formula  space group  method  E_form [eV per atom]  lab value
Fe2Lu3Si2As  Cmcm, #63  r2SCAN  -0.78  -
rock-salt RbI  Fm-3m  r2SCAN  -1.73  formation enthalpy = -79 kcal/mol (298 K)
Cs12GaGe4NbS18  Cm, #8  r²SCAN+rVV10  -1.22  -
AlGdO2  P4/mmm, #123  r2SCAN  -2.77  -
InSbTe  R-3m  r²SCAN+rVV10  -0.26  -
NiFeHfO5  Pca21  r²SCAN+U  -2.26  -
InScSr3Sb4  P212121, #19  r2SCAN  -1.03  -
Ga2Ir2Th3  Immm, #71  r²SCANh  -0.93  -